hexagonal zirconium iridium arsenide (Zr6IrAs2) (P-62m) by DFT-r2SCAN => interband imaginary permittivity ε″ at 0.5 eV 57, interband imaginary permittivity ε″ at 0.75 eV 48, interband imaginary permittivity ε″ at 1 eV 32, interband imaginary permittivity ε″ at 1.25 eV 30, interband imaginary permittivity ε″ at 1.5 eV 33, interband imaginary permittivity ε″ at 2 eV 21
orthorhombic barium calcium zirconium oxide (BaCaZr2O6) (Imm2) by DFT-r2SCAN => ΔHf -3.6 eV/atom
monoclinic RhGeSe4 (C2/m) by r2SCAN+rVV10 => elastic tensor component C11 69.1 GPa, elastic tensor component C12 45.5 GPa, elastic tensor component C13 46.1 GPa, elastic tensor component C22 133 GPa, elastic tensor component C23 44.2 GPa, elastic tensor component C33 132 GPa
BiAsSe3 (R3m) by r2SCAN+rVV10 => elastic shear modulus 20.1 GPa, E 51.0 GPa, lateral contraction ratio ν 0.27, mass per unit volume 6.66 g/cm3, bulk modulus 32.9 GPa, universal anisotropy index A^U 1.1
orthorhombic CuSbSe3 (Cmc21) by r2SCAN+rVV10 => DOS at EF 0.71 per eV per atom
tetragonal intermetallic Ag2Zn5Ga (I4mm) by DFT-r2SCAN => ΔHf 0.0 eV/atom
tetragonal intermetallic Y2PtGa8 (P4/mmm) by DFT-r2SCAN => interband imaginary permittivity ε″ at 0.5 eV 72, interband imaginary permittivity ε″ at 0.75 eV 46, interband imaginary permittivity ε″ at 1 eV 37, interband imaginary permittivity ε″ at 1.25 eV 35, interband imaginary permittivity ε″ at 1.5 eV 31, interband imaginary permittivity ε″ at 2 eV 24
monoclinic strontium beryllium uranium nitride (SrBeUN3) (P21/m) by DFT-r2SCAN => ΔHf -1.4 eV/atom
cubic barium niobium oxide (Ba3Nb4O12) (Im-3m) by DFT-r2SCAN (remark: metallic, and in good metals electrons carry most of the heat) => electronic thermal conductivity LσT at 300 K (Wiedemann–Franz) 39 W/m·K, B/G ratio 1.68, longitudinal sound velocity 7.52 km/s, shear-wave speed cs 4.33 km/s, average sound velocity 4.81 km/s, T_Debye 594 K, lower limit of lattice thermal conductivity 1.6 W/m·K
rhombohedral NiTlP3O9 (R3) by r2SCAN+U => mean Bader charge on thallium atoms 0.88 e, mean Bader charge on nickel atoms 1.47 e, mean Bader charge on phosphorus atoms 3.86 e, mean Bader charge on oxygen atoms -1.55 e
monoclinic lanthanum manganese oxide (La2MnO6) (C2/c) by r2SCAN+U => magnitude of e²qQ/h at the Mn site 63.2 MHz, highest-frequency Mn NQR line 18.9 MHz
monoclinic LiMnSO5H (P21/c) by r2SCAN+U shifted to the HSE06 gap => 589 nm refractive index for polarization 15° off the c-axis 1.63, refractive index at 589 nm for light polarized along b 1.65, n(589 nm) at 35° from the a axis 1.65